[DFT-r2SCAN] Tl4PbU3O12 in #229: first-neighbor distance r(U–O) = 1.93 Å, first-neighbor distance r(Pb–O) = 2.46 Å, first-neighbor distance r(Tl–O) = 3.10 Å
[r²SCAN+U] AgNiP4O12 in C2/c: first-neighbor distance r(P–O) = 1.47 Å, first-neighbor distance r(Ni–O) = 2.00 Å, first-neighbor distance r(Ag–O) = 2.12 Å
[DFT-r2SCAN] MnRuZn2 in #123: first-neighbor distance r(Mn–Ru) = 2.67 Å, NN Zn–Zn separation = 2.67 Å
[r²SCAN+rVV10] BaAuBi2 in #63: first-neighbor distance r(Au–Bi) = 2.80 Å, first-neighbor distance r(Ba–Bi) = 3.67 Å
[DFT-r2SCAN] Ti6In2N in #123: first-neighbor distance r(Ti–N) = 2.07 Å, first-neighbor distance r(Ti–In) = 2.93 Å, NN Ti–Ti separation = 2.93 Å
[DFT-r2SCAN] Yb2Ru3Ga10 in #127: first-neighbor distance r(Ru–Ga) = 2.61 Å, NN Ga–Ga separation = 2.64 Å, first-neighbor distance r(Yb–Ga) = 2.93 Å
[r²SCAN+rVV10] SrScSb in #129: first-neighbor distance r(Sc–Sb) = 3.07 Å, first-neighbor distance r(Sr–Sb) = 3.38 Å
[DFT-r2SCAN] Ta4C2SbAs in #187: first-neighbor distance r(Ta–C) = 2.21 Å, first-neighbor distance r(Ta–As) = 2.66 Å, first-neighbor distance r(Ta–Sb) = 2.89 Å
[DFT-r2SCAN] B2 LiMg in #221: first-neighbor distance r(Li–Mg) = 2.97 Å
[DFT-r2SCAN] LiCuCdF6 in #163: first-neighbor distance r(Cu–F) = 1.89 Å, first-neighbor distance r(Li–F) = 1.99 Å, first-neighbor distance r(Cd–F) = 2.24 Å
[r²SCAN+U] Tl4Mn3InF12 in #229: first-neighbor distance r(Mn–F) = 2.07 Å, first-neighbor distance r(In–F) = 2.24 Å, first-neighbor distance r(Tl–F) = 3.04 Å
[DFT-r2SCAN] CsKAgF6 in C2: first-neighbor distance r(Ag–F) = 1.93 Å, first-neighbor distance r(K–F) = 2.58 Å, first-neighbor distance r(Cs–F) = 2.93 Å
[r²SCAN+U] MnCr2SbO8 in #65: first-neighbor distance r(Mn–O) = 1.90 Å, first-neighbor distance r(Cr–O) = 1.91 Å, first-neighbor distance r(Sb–O) = 1.95 Å
[DFT-r2SCAN] Eu4Os6O19 in I23: first-neighbor distance r(Os–O) = 1.93 Å, first-neighbor distance r(Eu–O) = 2.38 Å
[DFT-r2SCAN] Mg5Pd4Zn4 in I4/m: first-neighbor distance r(Pd–Zn) = 2.56 Å, first-neighbor distance r(Mg–Pd) = 2.60 Å
[DFT-r2SCAN] LaMgNi2 in #194: first-neighbor distance r(Mg–Ni) = 2.57 Å, first-neighbor distance r(La–Ni) = 2.74 Å